First-principles data

When an O atom (bonded to 1 In, 2 Ga and 1 Zn; to 1 In, 1 Ga and 1 Zn without the defect; 2.81 Å from the defect) at interstitial H (charge -1; as a hydroxyl; nearest metals Zn at 2.3 Å, Ga at 2.3 Å, Ga at 2.5 Å, Ga at 2.6 Å and Zn at 2.9 Å) in amorphous InGaZnO4 is calculated with HSE06 on r²SCAN geometries (remark: such values missed their lab check; a learned potential made the glass; it may ionize in a larger cell; metals trap two of the electrons, and in HSE06 such forms are almost never as stable as charge +1), the ¹⁷O QCC (C_Q) is -2.09 MHz.